Calculated properties

Compound; Space group; Functional; Shear modulus μ [GPa]; Young's modulus [GPa]; Poisson ratio; Density [g/cm^3]; Hydrostatic bulk modulus [GPa]; A^U
Ta2Cr; I4/mmm; r2SCAN; 71.7; 193; 0.35; 14.4; 210; 0.54
ThCoC2; Amm2; r2SCAN; 97.8; 252; 0.29; 9.96; 193; 0.26
Hf4GaC2Te; P-6m2; r2SCAN; 106; 256; 0.21; 11.5; 148; 0.01
AgAu2Zn8; Immm; r2SCAN; 26.8; 74.0; 0.38; 9.95; 96.0; 3.4
NaMoP2O7; P21/c; r2SCAN+U; 41.0; 102; 0.25; 3.53; 66.5; 1.3
Rh6In2Sn3B2; P-62m; r2SCAN; 75.7; 196; 0.29; 9.64; 159; 0.25
CdZn2Se3; Cc; r2SCAN+rVV10; 23.4; 62.4; 0.33; 5.48; 62.7; 0.97
YMg12; I4/mmm; r2SCAN; 31.4; 75.2; 0.20; 2.06; 41.1; 0.13